shorted FeCAP made of (001)-oriented Pca21 Hf<sub>0.5</sub>Zr<sub>0.5</sub>O<sub>2</sub> and (111)-oriented, nitrogen-terminated TiN electrodes, 8 cation planes thick, ordered alloy, rock-salt TiN strained to fit the film, abrupt single-domain model, polarization counted from cubic fluorite, with 1 O added for each outermost cation at its top interface, polarized away from the top interface, at the interface that the polarization points toward by r²SCAN+rVV10 (remark: not checked against measurements; an electrode reconstructed; the film reconstructed here) → interfacial Hf–Ti contact density (Hf in the film, Ti in the electrode) 10.1 per nm², shortest contact distance between film Hf and electrode Ti atoms 3.29 Å, average Hf(film)–Ti(electrode) contact distance 3.53 Å